Compound	Space group	System	Method	Computed smallest direct gap [eV]
Si₅C (1 0 0)	Imm2	slab thickness = 3.5 Å	PBEsol	1.337
Rb2S3	Cmc21	(100) surface, 11.0 Å film	HSE06@PBE	2.492